Formula & Case & Functional & Electron affinity (EA) [eV] \\
\hline
cobalt(II) chloride & 2D form, uniaxial strain ε$_{xx}$ = -1.5%, x ∥ shortest lattice vector & r2SCAN meta-GGA & 5.4 \\